DFT results

(100)-oriented Ba6CaMg surface (space group I4/mmm, #139), d_slab = 9.5 Å
functional: HSE
work function Φ: 2.4 eV